Computed values

| formula | case | theory | remark | d_min(Si–Si) [angstrom] | maximum bond distance r_max(Si–Si) [angstrom] | interatomic distance of the Si-O bond (substrate to adsorbate) [angstrom] |
|---|---|---|---|---|---|---|
| unpassivated silicon (100) in the p(2×2) tilted-dimer structure | surface Si atom (bonded to 3 Si, and to O of the adsorbate; 0.3 Å below the adsorbate-free surface's top heavy atom; one of 2 alike) beside reacted MoO2Cl2 (split into ClMoO2 (on Si) and Cl (on Si)), areal coverage of 0.85 per square nanometer | r2SCAN+rVV10 | other products may be lower | 2.36 | 2.40 | 1.70 |